Compound, System, Functional, Remark, Result
bare W(110), "reaction Hf(NEtMe)4 → C12H31HfN4* + H* (by C-H scission; Hf(NEtMe)4 = tetrakis(ethylmethylamido)hafnium) at a full inhibitor layer of acetylacetone (enol) (bound by Hacac → C5H7O2* + ½ H2; 2.7 per nm²), less one molecule per cell,, 1.48 nm² cell, gas at 10 Pa", transition-state theory on rev-vdW-DF2//r2SCAN+rVV10, not checked against measurements; an unconfirmed saddle; other bonds change too; with estimated vibrations, "log k_b (base 10, backward reaction, s⁻¹) at 250 °C 4.0"
clean a-Al2O3 surface, "reaction MoOCl4 → MoOCl3* + Cl*, 1.11 nm² periodic slab, gas held at 10 Pa", transition-state theory on HSE06-D3(BJ)//r2SCAN+rVV10, r2SCAN+rVV10 missed its lab check on sticking probabilities; one patch of a glass that a learned potential made, "log k_b (base 10, backward reaction, s⁻¹) at 250 °C -6.5; log10 of the reaction probability at 250 °C 0.0"
clean Ru(0001), "reaction RuO4 → RuO3* + O* at a full inhibitor layer of trimethylamine (bound by NMe3 → C3H8N* + ½ H2; 3.2 per nm²), 1.57 nm² periodic slab, gas held at 10 Pa", transition-state theory on rev-vdW-DF2//r2SCAN+rVV10, "not checked against measurements; from a constrained structure, not a true saddle; with estimated vibrations", "log k_b (base 10, backward reaction, s⁻¹) at 250 °C 8.9; log10 of the reaction probability at 250 °C 0.0"
pristine TiN(100), "reaction MoOF4 → MoOF3* + F* at a full inhibitor layer of butanethiol (bound by BuSH → C4H9S* + ½ H2; 5.6 per nm²), 1.78 nm² periodic slab, gas held at 10 Pa", transition-state theory on optB88-vdW//r2SCAN+rVV10, "not checked against measurements; from a constrained structure, not a true saddle; other bonds change too; the inhibitors move aside, over an unknown barrier; the reference layer relaxed to a lower form; the top may be a constrained point on the way into the layer; with estimated vibrations", "log k_b (base 10, backward reaction, s⁻¹) at 400 °C -0.9; log10 of the reaction probability at 400 °C -9.8"
"(0001) surface of wurtzite CoO bearing 5.7 bridging OH groups per square nanometre, representing cobalt native oxide", "reaction O-H* + HfCp(OMe)3 → O-Hf(C5H5)(OMe)2* + MeOH (HfCp(OMe)3 = (cyclopentadienyl)trimethoxohafnium), 1.40 nm² periodic slab, gas held at 10 Pa", transition-state theory on rev-vdW-DF2//r2SCAN+rVV10, this method missed its lab check on sticking probabilities; this method nearly closes the oxide's gap, "log k_b (base 10, backward reaction, s⁻¹) at 250 °C 12.0; log10 of the reaction probability at 250 °C 0.0"
"methylated amorphous SiO2 (a model of SiOCH), with 2.8 Si-CH3 and 1.4 OH per nm², carrying the product of O-H* + Ru(PhEt)(Et-chd) → O-Ru(PhEt)(Et-chd·H)*", "reaction Ru(PhEt)(Et-chd·H)* + H2 → Ru(Et-chd·H)(H2)* + PhEt (with further changes of bonds), 1.45 nm² periodic slab, gas held at 10 Pa", transition-state theory on rev-vdW-DF2//r2SCAN+rVV10, not checked against measurements; a lower path may exist; a structure isn't fully relaxed; an unconfirmed saddle; one patch of a glass that a learned potential made; other bonds change too; the saddle may be that of another motion; the slab may have a lower form; with estimated vibrations, "log k_b (base 10, backward reaction, s⁻¹) at 250 °C -0.8"
amorphous HfO2 with 6.7 OH per nm², "reaction O-H* + Ru(EtCp)2 → O-Ru(EtCp)* + EtCpH (Ru(EtCp)2 = bis(ethylcyclopentadienyl)ruthenium) at a full inhibitor layer of acetylacetone (enol) (bound by Hacac + OH* → C5H7O2* + H2O; 3.3 per nm²), 1.19 nm² cell, gas at 10 Pa", transition-state theory on r2SCAN+rVV10, "not checked against measurements; a higher saddle may lie on the way; a surface atom is drawn up, over an unknown barrier; an unconfirmed saddle; one patch of a glass that a learned potential made; with estimated vibrations", "log k_b (base 10, backward reaction, s⁻¹) at 250 °C 9.1; log10 of the reaction probability at 250 °C -41.8"
clean Cu(111), "reaction Hf(OiPr)4 → Hf(OiPr)3* + OiPr* (Hf(OiPr)4 = tetraisopropoxohafnium) at a full inhibitor layer of acetylacetone (enol) (bound by Hacac → C5H7O2* + ½ H2; 2.7 per nm²), 1.48 nm² periodic slab, gas held at 10 Pa", transition-state theory on optB88-vdW//r2SCAN+rVV10, "not checked against measurements; a product has no bond to the surface, and might desorb; an unconfirmed saddle; includes a rearrangement of the surface; the inhibitors move aside, over an unknown barrier; with estimated vibrations", "log k_b (base 10, backward reaction, s⁻¹) at 250 °C 1.2"
clean Co(0001), "reaction Hf(NMe2)4 → C8H23HfN4* + H* (by C-H scission; Hf(NMe2)4 = tetrakis(dimethylamido)hafnium) at a full inhibitor layer of 3-hexyne (bound by hexyne → C6H9* + ½ H2; 3.4 per nm²), 1.47 nm² periodic slab, gas held at 10 Pa", transition-state theory on r2SCAN+rVV10, "not checked against measurements; a higher saddle may lie on the way; a product has no bond to the surface, and might desorb; with estimated vibrations", "log k_b (base 10, backward reaction, s⁻¹) at 250 °C 1.9"
amorphous TiO2 surface with an OH density of 4.1 nm⁻², "reaction O-H* + Hf(NMe2)4 → O-Hf(NMe2)3* + HNMe2 (Hf(NMe2)4 = tetrakis(dimethylamido)hafnium) at a full inhibitor layer of acetic acid (bound by AcOH + OH* → C2H3O2* + H2O; 4.1 per nm²), less one molecule per cell,, 1.46 nm² periodic slab, gas held at 10 Pa", transition-state theory on r2SCAN+rVV10, "not checked against measurements; from a constrained structure, not a true saddle; one patch of a glass that a learned potential made; with estimated vibrations", "log k_b (base 10, backward reaction, s⁻¹) at 250 °C 3.1; log10 of the reaction probability at 250 °C 0.0"
amorphous Ta2O5 with 4.7 OH per nm², "reaction O-H* + Hf(MeCp)2Me(OMe) → O-Hf(MeCp)2(OMe)* + CH4 (Hf(MeCp)2Me(OMe) = methoxo(methyl)bis(methylcyclopentadienyl)hafnium), 1.27 nm² cell, gas at 10 Pa", transition-state theory on rev-vdW-DF2//r2SCAN+rVV10, this method missed its lab check on sticking probabilities; one patch of a glass that a learned potential made; the slab has a lower form, "log k_b (base 10, backward reaction, s⁻¹) at 250 °C -7.4; log10 of the reaction probability at 250 °C 0.0"
bare TiSi2 (C54) (001), "reaction SiMe3(NMe2) → C5H14NSi* + H* (by C-H scission; SiMe3(NMe2) = (dimethylamino)trimethylsilane), 1.57 nm² periodic slab, gas held at 10 Pa", transition-state theory on optB88-vdW//r2SCAN+rVV10, r2SCAN+rVV10 missed its lab check on sticking probabilities; other bonds change too; the slab has a lower form, "log k_b (base 10, backward reaction, s⁻¹) at 250 °C 11.2"
OH-terminated 4H-SiC(0001) (one OH per surface Si atom), "reaction O-H* + MoOCl4 → O-MoOCl3* + HCl, 0.98 nm² periodic slab, gas held at 10 Pa", transition-state theory on rev-vdW-DF2//r2SCAN+rVV10, this method missed its lab check on sticking probabilities; a higher saddle may lie on the way; on the hexagonally stacked one of this polytype's two terraces, "log k_b (base 10, backward reaction, s⁻¹) at 250 °C 9.8; log10 of the reaction probability at 250 °C -12.1"
clean Pt(111), "reaction Ru(chd)(CO)3 → C9H7O3Ru* + H* (by C-H scission; Ru(chd)(CO)3 = tricarbonyl(1,3-cyclohexadiene)ruthenium), 1.07 nm² periodic slab, gas held at 10 Pa", transition-state theory on rev-vdW-DF2//r2SCAN+rVV10, this method missed its lab check on sticking probabilities; its electronic state is in doubt; other bonds change too; with estimated vibrations, "log k_b (base 10, backward reaction, s⁻¹) at 250 °C 4.1"
clean Mo(110), "reaction MoOCl4 → MoOCl3* + Cl* at a full inhibitor layer of butanethiol (bound by BuSH → C4H9S* + ½ H2; 5.9 per nm²), less one molecule per cell,, 1.54 nm² periodic slab, gas held at 10 Pa", transition-state theory on rev-vdW-DF2//r2SCAN+rVV10, "not checked against measurements; an unconfirmed saddle; the inhibitors move aside, over an unknown barrier; with estimated vibrations", "log k_b (base 10, backward reaction, s⁻¹) at 400 °C 12.2"
bare TiC(100), "reaction MoF6 → MoF4* + F* + F* (in which further bonds part too), 1.21 nm² cell, gas at 10 Pa", transition-state theory on optB88-vdW//r2SCAN+rVV10, r2SCAN+rVV10 missed its lab check on sticking probabilities; a lower path may exist; other bonds change too; the saddle covers only part of the step; the saddle may be that of another motion, "log k_b (base 10, backward reaction, s⁻¹) at 250 °C 6.8; log10 of the reaction probability at 250 °C 0.0"